Q: What does r²SCAN give for TiVO4 (space group Pnc2) (-3.6% biaxial strain in the (100) plane)?
A: The magnetic moment is 0.17 μB per atom.